Calculated properties

| Crystal | System | Method | Remark | Result |
|---|---|---|---|---|
| free pair of neutral lutetium atoms | lowest electronic state found, head-on collision, by centre-of-mass energy | scalar-relativistic LDA | not checked against measurements | r_min at 1000 eV 0.744 Å; r_min at 3000 eV 0.566 Å |
| isolated neutral La–Pb atom pair | lowest electronic state found, head-on collision, by centre-of-mass energy | scalar-relativistic r²SCAN | not checked against measurements; r2SCAN's free La atom has a configuration that isn't the lowest in CCSD(T); lacks spin-orbit coupling, which matters here | r_min at 1 eV 2.251 Å; r_min at 3 eV 2.141 Å; r_min at 10 eV 1.926 Å; r_min at 30 eV 1.659 Å; r_min at 100 eV 1.332 Å |
| isolated neutral Hf–Tl atom pair | lowest electronic state found, head-on collision, by centre-of-mass energy | scalar-relativistic CCSD(T) | not checked against measurements; lacks spin-orbit coupling, which matters here; less sure, as one determinant describes the pair poorly | r_min at 30 eV 1.579 Å |
| isolated neutral N–Sn atom pair | lowest electronic state found, head-on collision, by centre-of-mass energy | scalar-relativistic CCSD(T) | not checked against measurements | r_min at 1000 eV 0.4488 Å; r_min at 3000 eV 0.2872 Å |